DFT results

formula  case  method  remark  C_Q (e²qQ/h) of ¹⁷O [MHz]  electric field gradient asymmetry parameter
InGaZnO4 in a low-density amorphous state at 4.75 g/cm³  O atom (neighbours Ga at 1.81 Å (which has 4 O), In at 2.04 Å (4 O), Zn at 2.40 Å (5 O); 3.43 Å from the defect) at an O vacancy (charge 0; the missing O was bonded to 1 In and 2 Zn; nearest metals In at 2.0 Å, Zn at 2.2 Å, Zn at 2.6 Å, Ga at 3.1 Å and Ga at 3.3 Å)  LAK on r2SCAN geometries  such values missed their lab check; a learned potential made the glass; includes a lasting rearrangement of the glass  4.28  0.88